Simulation summary

* Si0.5Ge0.5(100)-(2×1) with one H per dimer atom, etch step (*Ge)2(*GeH)SiF + HF(g) + H2O(g) → (*Ge)2SiF2 + *GeH2 + H2O(g) (HF breaking the Si-Ge dimer bond, with H2O as the proton's relay), at a site where one Si atom starts bonded to F at 1.61, Ge at 2.38, Ge at 2.39, Ge at 2.45 Å, 1.22 nm² cell: RPBE//r2SCAN+rVV10 (remark: not checked against measurements; one random arrangement of the alloy) total co-adsorption energy of the two molecules in the initial state, negative for binding -0.27 eV, reaction energy at infinite separation of both reactants and products -0.87 eV, reaction energy to the adsorbed products, referenced to the separated reactants, excluding desorption -0.82 eV, desorption energy (E_des) of the gas-phase product -0.05 eV
* SiCl4 adsorbed on amine-functionalized monoclinic HfO2(001) with bridging NH2 and bridging OH at 3.8 and 3.8 per nm², respectively, coverage 0.95 per nm², intact: r2SCAN+rVV10 (remark: the surface is metastable, as it has a lower form) shortest Cl-Hf bond length between adsorbate and surface 2.77 Å, shortest Si-O bond length between adsorbate and surface 1.66 Å, shortest donor-H-to-acceptor distance in N-H···Cl hydrogen bonds from the surface 2.23 Å, largest-magnitude change in Si-Cl bond length on adsorption (signed) 0.316 Å
* random fcc Cu0.917Al0.083 alloy sheared on (111) by half of 1/6[11-2], without segregation: RPBE on r2SCAN geometries (remark: not checked against measurements) generalized stacking fault energy per unit area 135 mJ/m²
* diamond cubic Si (Fd-3m), As-vacancy complex (As_Si–V_Si), in its lowest form at each charge: r²SCAN relaxation volume ΔV_rel of the 0 charge state -13.6 Å3, biaxial strain coefficient of the defect formation energy ((001) plane, tensile positive), lowest value over all orientations, charge state 0 52 meV/%, (dE_f/dε_∥)_max over orientations, (001) biaxial strain, tension positive, q = 0 208 meV/%, rate of change of the formation energy with uniaxial-stress tensile strain along [110], q = 0, lowest value over orientations -4 meV/%, strain sensitivity of the defect formation energy under [110] uniaxial tensile stress, signed maximum over orientations (q = 0) 199 meV/%
* H_i near the interfaces of the Hf0.5Zr0.5O2/SiO2/Si(001) stack, 0.3 Å into the amorphous SiO2 from interface 4, the lower (001) face of Si against SiO2, bonded to 1 O at charge +1, bonded to 1 Si at charge -1, Fermi level at the VBM of Si, against H2 molecules: HSE (remark: one site in one model; not checked against measurements) ΔE_f, charge state +1 0.33 eV, ΔE_f, charge state 0 1.62 eV
* charge-compensated Y/Ti co-doped polar orthorhombic HfO2 (Pca2_1) with Y on 12.5% and Ti on 6.25% of cation sites and vacancies on 3.12% of O sites, stress-free, one quasi-random Hf26Y4Ti2O62 cell, single domain, axis 1 the long one and 3 along the polarization as counted from fluorite: GGA-PBEsol (remark: not checked against measurements; the polar phase is strongly distorted) piezoelectric stress coefficient e33 -0.60 C/m2, piezoelectric stress coefficient e31 -0.56 C/m2, piezoelectric stress coefficient e32 -0.58 C/m2, piezoelectric stress coefficient e15 0.03 C/m2, piezoelectric stress coefficient e24 0.74 C/m2
* reaction Ni(acac)2* → Ni(CH3C(O)CC(CH3)O)(acac)* + H* on Al/Ni-terminated NiAl(110) precovered with 2.4 CH3 per nm², 1.64 nm² cell, acac: acetylacetonate: RPBE//rev-vdW-DF2 (remark: the reactant is unbound in this method, so this means little) forward activation barrier from the adsorbed reactant 2.33 eV
* ZrO2 (P42/nmc), tetragonal structure, in shear on (010) along [001], other stresses relaxed: r²SCAN volume strain ε_V under 5.7% applied shear strain 0.6 %, volume strain ε_V under 6.1% applied shear strain 0.7 %, volume strain ε_V under 7% applied shear strain 1.0 %
* clean (111) facet of Cu2O, ordered monolayer of the carboxylic acid C12H24O3 (R-COOH → RCOO* + H*, R = 11-hydroxyundecyl, H* on a surface anion), 4.84 molecules per nm², 3 per cell: BEEF-vdW on rev-vdW-DF2 geometries (remark: not checked against measurements; a non-stoichiometric surface may be more stable; not every molecule is bonded to the surface; protons moved, so the layer isn't quite the equation's product; includes a rearrangement of the surface) average reaction energy per adsorbate (uncoated surface and gas as reference, negative = favourable) -1.82 eV
* gas-phase dissociation BH2(OiPr) → BH(OiPr) + H: r2SCAN-D4//ωB97X-D3(BJ) (remark: not checked against measurements) bond dissociation energy (BDE) at 0 K 4.20 eV
* hydrogen transfer from adsorbed SiHN(C(CH3)(NCH3))(CH3) to the Ni-terminated δ-Ni2Si(100) surface (b < a < c cell) leaving adsorbed SiN(C(CH3)(NCH3))(CH3): RPBE//rev-vdW-DF2 (remark: not checked against measurements; the surface itself rearranges) reaction energy relative to isolated adsorbed species, without coadsorbate interactions -0.26 eV
* Si(OH)3-OSi(OSiH3)3(aq), before any attack on the bond shown by the dash: B3LYP-D4/C-PCM length of the Si–O bond to the leaving group 1.629 Å
* clean (111) facet of Cu, reaction [C4H9S]* + AlMe3 → Me* + [C4H9S]AlMe2 (AlMe3 = trimethylaluminium) at a full inhibitor layer of butanethiol (bound by BuSH → C4H9S* + ½ H2; 6.1 per nm²), 1.48 nm² cell: r2SCAN+rVV10 (remark: not checked against measurements; a higher saddle may lie on the way; from a constrained structure, not a true saddle) apparent activation energy relative to the separated reactants 2.43 eV, E_TS − E_IS, with the adsorbed state as initial state (IS) 2.74 eV
* Sr2Bi3 (Pnna), r2SCAN structure, axes c < b < a: r2SCAN + Boltzmann transport with a constant relaxation time (remark: this method missed its lab check on Hall coefficients for a constant mean free path; without dispersion, so weakly bound layers or chains may lie too far apart; so anisotropic that a polycrystal's value can lie far from the mean) 295 K ordinary Hall coeff. (low field, B along a, − for electrons, + for holes) 3.31 ×10⁻¹⁰ m³/C, ordinary low-field Hall coefficient R_H for B ∥ b at 295 K (negative for electrons) -14.0 ×10⁻¹⁰ m³/C, initial slope dρ_H/dB of the ordinary Hall resistivity at 295 K for B ∥ c (negative if electron-like) -11.9 ×10⁻¹⁰ m³/C, direction-averaged ordinary low-field Hall coefficient R_H at 295 K (negative for electrons) -7.51 ×10⁻¹⁰ m³/C
* 3C-SiC (F-43m), La replacing C (La_C), charge +3, La relaxed off the site, no free-carrier scattering, 1e20 defects/cm³: HSE06 (partly with r2SCAN force constants) + T-matrix and Boltzmann transport (remark: the same calculation in r2SCAN missed its lab check on dopants that give free carriers; the defect's scattering is probably a little low; may not be converged in the phonon mesh; from a small supercell, whose images affect the defect strongly) 200 K lattice thermal conductivity 159 W/m·K, 400 K lattice thermal conductivity 113 W/m·K, 600 K lattice thermal conductivity 89.9 W/m·K
* gaseous ICl⁺, doublet, cation of: iodine monochloride: ωB97X-D3(BJ) ZPVE 0.030 eV, harm. freq. 478 cm⁻¹
* gaseous Rh(acac)(CO), name: (acetylacetonato)(carbonyl)rhodium: ωB97M-V//ωB97X-D3(BJ) (remark: not checked against measurements) IP_vert 7.68 eV, adiabatic ionisation energy 7.45 eV, vertical electron affinity (VEA) 0.88 eV, EA_adiab 1.44 eV
* β-Si3N4(0001) with 6.0 NH2 and 6.0 NH per nm², C atom (in C5H13O2Si; bonded to 2 H, C and Si) of the adsorbed product of the step N-H* + Si(nPr)(OMe)3 → N-Si(nPr)(OMe)2* + MeOH, coverage 0.67 per nm²: r2SCAN on r2SCAN+rVV10 geometries (remark: the product may have lower forms) ground-state q_Bader(C) -0.66 e, final-state partial charge on C from Bader analysis, including the charge of the core hole -1.38 e, number of electrons gained by the adsorbate on core-hole formation from Bader analysis, which overestimates the charge transfer 0.10
* reaction Rh(Cp)* + O* → Rh(cyclo[CCHCHCHCH])* + OH* on Rh(211): harmonic transition-state theory on rev-vdW-DF2 (remark: this method missed its lab check on barriers) base-10 logarithm of the per-site forward rate constant in s⁻¹ at 200 °C and unit coverages 1.0, base-10 logarithm of the per-site forward rate constant in s⁻¹ at 300 °C and unit coverages 3.1, base-10 logarithm of the per-site forward rate constant in s⁻¹ at 400 °C and unit coverages 4.6, 300 °C reverse rate constant per site at unit coverages, log10(k/s⁻¹) 3.2
* short-circuited Cu/PbZr0.5Ti0.5O3/Cu heterostructure (tetragonal P4mm film, all layers (001)-oriented), 17 cation planes thick, ending in PbO, ordered alloy, fcc Cu strained to fit the film, single domain: r2SCAN+rVV10 (remark: not checked against measurements) average out-of-plane polar cation–anion displacement in the bulk 0.42 Å
* magnesium and tantalum co-doped AlN, hexagonal BN-like polymorph with planarity enforced, 25% and 12.5% of cation sites respectively, clamped to the wurtzite phase's (0001) plane at -2% biaxial strain, one quasi-random Al30Mg12Ta6N48 cell: r2SCAN+rVV10 (remark: not checked against measurements) unit-cell parameter a 3.153 Å, c-axis length 4.581 Å
* bare W(110) versus amorphous TiO2 with 4.1 OH per nm², initial uptake of tetrakis(dimethylamido)hafnium after the inhibitor trimethoxy(propyl)silane (100 Pa; a layer with a one-molecule gap in each cell wherever it stays), precursor at 10 Pa: transition-state theory on rev-vdW-DF2//r2SCAN+rVV10 (no better than guessing on published processes) (remark: this method missed its lab check on sticking probabilities; first steps on ideal surfaces, not a film's selectivity; one patch of a glass that a learned potential made; the limits are for a further step that takes 1 s or no time; this approach missed its lab check on selectivity; uptake on TiO2 is rough) lower bound on the orders of magnitude by which uptake is faster on W(110) than on TiO2 at 150 °C 0.0, upper limit of log10(R_W(110)/R_TiO2) for uptake at 150 °C 3.0
* SiO2-covered Si(001) (model #2), O vacancy (charge 0; 5.2 Å into the amorphous SiO2 from the interface; nearest its centre are Si at 1.2 Å, Si at 1.4 Å and O at 2.2 Å) in a stack: PBEsol on HSE06 geometries (remark: atoms' shifts narrowly missed their lab check; one small model of the interface) initial-state Si 2p BE with the defect minus that without it, for one atom 1.2 Å from the defect center -0.07 eV, initial-state Si 2p BE with the defect minus that without it, for one atom 1.4 Å from the defect center -0.10 eV, initial-state O 1s BE with the defect minus that without it, for one atom 2.2 Å from the defect center 0.09 eV, initial-state O 1s BE with the defect minus that without it, for one atom 2.4 Å from the defect center 0.08 eV, defect-induced O 1s core-level binding energy shift (initial-state approximation, mean of 3 atoms at 2.5 Å from the defect centre) 0.05 eV, initial-state O 1s BE with the defect minus that without it, for one atom 2.6 Å from the defect center 0.02 eV
* amorphous Ga-Zn oxide (Ga:Zn = 1:2), O atom (bonded to 4 Zn; 3.19 Å from the defect) at an O vacancy (charge 0; the missing O was bonded to 4 Zn; nearest metals Zn at 1.5 Å, Zn at 1.5 Å, Zn at 1.8 Å, Ga at 2.9 Å and Zn at 3.0 Å): LAK on r2SCAN geometries (remark: such values missed their lab check; a learned potential made the glass) ¹⁷O QCC (C_Q) -1.80 MHz
* P segregant at the coincidence interface between Cu(111) and β-Si3N4(0001), one solute atom per 0.50 nm², matched at 9:1 surface cells, rotated by 0°, Si3N4 strained by -0.3% and -0.3%: r²SCAN (remark: not checked against measurements; an idealized interface, with no sites tried inside the Si3N4; may not be fully relaxed; the conductor would break within itself first; the fracture surfaces are metastable) solute segregation energy to the free Cu fracture surface relative to a substitutional site in bulk Cu (negative if bound) -1.37 eV
* gaseous SnMe3(NCO), name: (isocyanato)trimethyltin: B2GP-PLYP-D3(BJ)//ωB97X-D3(BJ) (remark: not checked against measurements) IP_vert 9.96 eV, adiabatic ionisation energy 9.12 eV, EA_adiab 0.12 eV, anion VDE 1.99 eV
* the reaction CH2N* → CH2* + N* on Mo/N-terminated β-Mo2N(001): r2SCAN+rVV10//rev-vdW-DF2 (remark: the same calculation in rev-vdW-DF2 missed its lab check) forward activation barrier from the adsorbed reactant 1.34 eV
* the gas-phase ion-pair formation e⁻ + CuFCl → CuF⁺ + Cl⁻ + e⁻: r2SCAN-D4//ωB97X-D3(BJ) (remark: not checked against measurements; an electronic state is unsure) minimum energy thermochemically required for the reaction at 0 K 10.09 eV
* RuAl (Pm-3m), step running along the [1-11] direction on the (110) facet, unreconstructed, one layer high, from the vicinal (5 4 -1) surface with terraces 10.9 Å wide: RPBE on rescaled PBEsol geometries (remark: such dipoles came out smaller than the few measured ones) step dipole per period along the edge (positive values lower the work function) 0.081 D
* amorphous In-Ga-Zn-O (In:Ga:Zn = 3:1:1), metal atom (of those within 4 Å) whose 1s level changes most at an O vacancy (charge +2): LAK on r2SCAN geometries (remark: such values missed their lab check; a learned potential made the glass; some sites include a lasting rearrangement of the glass) absolute ⁶⁷Zn C_Q (mean of 5 sites where that metal is Zn) 42.4 MHz, minimum magnitude of the ⁶⁷Zn quadrupolar coupling constant C_Q over 5 sites where that atom is Zn 22.3 MHz, ⁶⁷Zn NMR quadrupolar coupling magnitude abs(C_Q), highest of 5 Zn sites 52.6 MHz, 1σ spread in the magnitude of C_Q(⁶⁷Zn) across 5 Zn sites 11.9 MHz
* aqueous cleavage of the Si-Si bond of SiH3-SiH3 (a cluster model of silicon) by water (helped by F⁻), 3 further explicit waters, etchant at 1 mol/L, direct path with no adduct: ωB97M-V/C-PCM//B3LYP-D4 (remark: this method missed its lab check) relative Gibbs energy of the pre-reactive complex (25 °C, separated reactants as zero) 33.2 kJ/mol, Gibbs free energy of the intermediate (bond cleaved, new group on the central atom) relative to the separated reactants at 25 °C 78.8 kJ/mol, Gibbs energy ΔG at 25 °C of transition state 2 (3 hydrogen transfers) referenced to infinitely separated reactants 85.3 kJ/mol, free energy of the product complex with respect to the isolated reactants at 25 °C -54.7 kJ/mol
* w-GaN:In with In at 50% of cation sites, stress-free, one quasi-random Ga24In24N48 cell, uniform polarization reversal through the layered hexagonal structure: DFT-LDA (remark: the same calculation in r2SCAN+rVV10 missed its lab check; real films switch at far lower fields) E_c,int from the path's maximum slope, forward direction 34.5 MV/cm, intrinsic switching field from the maximum slope of the energy path, backward 34.3 MV/cm